First-principles data

Q: What does HSE06 give for a vanadium atom occupying a cadmium lattice site in Cd2GeAs4 (space group Pnma, #62) (substituted fraction x = 1/8)?
A: The net spin magnetisation per cell is 3 Bohr magnetons and the largest local spin magnetic moment μ_spin is 2.598 Bohr magnetons.